{"compound": "Sc4InSe6", "space_group": "Cmcm", "method": "HSE", "calculated band-gap energy [eV]": 0.0}
{"compound": "trigonal Ba3Bi2ThO9", "space_group": "#164", "method": "HSE", "calculated band-gap energy [eV]": 0.0}